rev-vdW-DF2 gives the reaction Si2H6* → SiH3SiH2* + H* on Si/Ti-terminated C54-TiSi2(131) (axes a < b < c) (remark: not checked against measurements; an adsorbate has partly split) a reaction energy for separately adsorbed reactants and products of -0.63 eV.
PBEsol predicts that polar orthorhombic ZrO₂ (space group 29) with cation-site Zn at 3.12% and compensating O vacancies on 1.56% of the O sublattice (film orientation (111), 0% biaxial strain, Zr₃₁ZnO₆₃ simulation cell, one quasi-random structure) (remark: not checked against measurements) has an a-axis lattice parameter of 5.257 Å, a lattice constant b of 5.051 Å and a cell length c of 5.080 Å.
RPBE gives the Σ3 (111)[11̄0] symmetric tilt CSL boundary in CsCl-type NiAl with Al substituted by Ru (areal solute density 1/0.57 nm⁻²) (remark: not checked against measurements) a Rice-Wang change in cleavage work per impurity atom (negative when embrittling), impurity left in place on cleavage of 0.81 eV.
HSE06 on r2SCAN geometries gives an O atom (of a hydroxyl; neighbours In at 2.11 Å (which has 5 O), In at 2.25 Å (6 O); H at 0.980 Å; 0.98 Å from the defect) at interstitial H (charge -1; as a hydroxyl; nearest metals In at 2.5 Å, Zn at 2.7 Å, In at 2.8 Å, In at 2.8 Å and In at 3.1 Å) in non-crystalline In–Ga–Zn oxide with [In]:[Ga]:[Zn] = 2:1:3 (remark: such values missed their lab check; a learned potential made the glass; it may ionize in a larger cell; metals trap two of the electrons, and in HSE06 such forms are almost never as stable as charge +1; includes a lasting rearrangement of the glass) a ¹⁷O quadrupole coupling C_Q (eQV_zz/h) of -5.85 MHz and a quadrupolar asymmetry parameter η_Q of 0.58.
one-shot HSE06 on r2SCAN+rVV10 orbitals and geometries predicts that a free-standing brookite TiO₂(001) slab with 6 cation layers (planes indexed using lattice constants 9.2, 5.4, 5.1 Å, after adsorption of 3 H₂O on each face of the 50 Å² cell) (remark: this method missed its lab check; sensitive to the arrangement of H; the k-mesh can miss a band edge) has an ionisation energy from the bulk band edge (mean of both faces) of 7.60 eV.
RPBE//rev-vdW-DF2 gives the elementary step SiCl₂SiCl₃* + * → SiCl₃* + SiCl₂* on Si-terminated Mo₃Si(110) (remark: not checked against measurements) a reaction energy for separately adsorbed reactants and products of -0.62 eV.
HSE06 gives Cl on O's site next to interstitial H in α-Al2O3 [R-3c] (charge +1, spin 1/2, about C1 symmetry, nucleus: Cl with 4 Al at 2.14 to 2.26 Å, part of the defect, 3.64 Å from the atom with the most spin) (remark: this charge is never the stable one; the isotropic part lacks core polarization; in a test radical the isotropic part was over 25% off the all-electron value) a Fermi contact term for ³⁵Cl of -0.41 MHz and an anisotropic ³⁵Cl hyperfine parameter b (A∥ = a + 2b) of 0.09 MHz.
PBE0-D3(BJ)//ωB97X-D3(BJ) predicts that gaseous BCl3(AsH3) (name: (arsine)trichloroboron) (remark: not checked against measurements; DFT may falsely share the charge between the ion's pieces) has an adiabatic ionisation energy (cation relaxes to weakly associated fragments) of 9.11 eV.